Computed values

CsRb2AcF6 in C2/m | DFT (r2SCAN) | volume: 25 Å3/atom
Sc-Ni-Al compound Sc₄NiAl₃ in P4/mmm | DFT (r2SCAN) | volume: 18 Å3/atom